Calculated properties

With PET-OMAD-S (machine-learned potential), we obtain for Zr4CN (I-4m2) a bulk modulus B of 153 GPa. Calculations on tetragonal Ca4AsSe2Cl (I4/mmm, no. 139) with PET-OMAD-S (machine-learned potential) yield a bulk modulus B of 44 GPa. Calculations on monoclinic MoSnS2Se2 (Pm, no. 6) with rev-vdW-DF2 yield a bulk modulus B of 34 GPa. Calculations on orthorhombic LaYGa2 (Amm2, no. 38) with PBEsol yield a bulk modulus B of 59 GPa. With PET-OMAD-S (machine-learned potential), we obtain for tetragonal Hf2N2O (I4/mmm, no. 139) a bulk modulus B of 166 GPa. With PBEsol, we obtain for tetragonal Pt2AuZn3 (P4/mmm, no. 123) a bulk modulus B of 176 GPa. With PBEsol, we obtain for RbLiTeBr6 (P312) a bulk modulus B of 11 GPa. Calculations on tetragonal AgVGe (P4/nmm, no. 129) with SevenNet-l3i5 (machine-learned potential) yield a bulk modulus B of 113 GPa.